GaY₃N₄ (space group P4̄3m, #215); DFT-PBE; atomic volume 16.6 Å³/atom
MgPb (space group Pmma, #51), ε_biax = +1.5% in the (001) plane; DFT (r2SCAN) (remark: without LO-TO splitting); maximum zone-center phonon frequency (no LO-TO splitting) 166 cm-1
In₂Ga₂PAs₃ (space group Cm, #8); SevenNet-0 (machine-learned potential); atomic volume 25.9 Å³/atom
K₄LiGaF₈ (space group C2/m, #12); PET-MAD-S 1.6 (machine-learned potential); lowest ω_opt(Γ) (< 0 if imaginary) 80.59 cm-1
MgZnO₂ (space group P3m1, #156), ordered P3m1 structure with 50% unlike-atom pairs; DFT (r2SCAN) (remark: doubtful: it includes the strain energy of another functional's geometry); energy difference ΔE with respect to the P3m1 arrangement having 17% dissimilar-atom pairs -3.983 meV per atom
EuAl₂Si₂ (space group P3̄m1, #164), ε_[0001] = +1%, uniaxial; PET-OMat-S (machine-learned potential); strain energy 0.523 meV per atom; axial stress under uniaxial loading (tensile positive) 0.687 GPa
Cd₃Hg₂S₂Te₃ (space group Cm, #8), (001) biaxial strain, ε∥ = +3%, ε⊥ = 0; hybrid DFT (HSE06) (remark: doubtful: it includes the strain energy of another functional's geometry); strain energy -21.75 meV per atom
wurtzite AlN; hybrid DFT (HSE06); calculated E_gap 5.55 eV; vs experiment: band gap = 6.2 eV (wurtzite, 300 K, direct)
Pd2InSb (space group Pmma); DFT-PBE; density of electronic states g(E) within roughly 0.2 eV on either side of the Fermi level 0.449 states/eV per atom
ZnNi₂O₄ spinel; DFT-PBEsol; ΔEf -1.06 eV/atom
PbGeO₂ (space group P4/nmm, #129); vdW-DF-cx (remark: doubtful: it includes the strain energy of another functional's geometry); ΔEf -1.19 eV/atom
VZn3 (space group Pm-3m), -1.5% biaxial strain in the (001) plane; SevenNet-0 (machine-learned potential); strain energy 2.340 meV per atom; average in-plane stress (σxx + σyy)/2 (tensile > 0) -1.851 GPa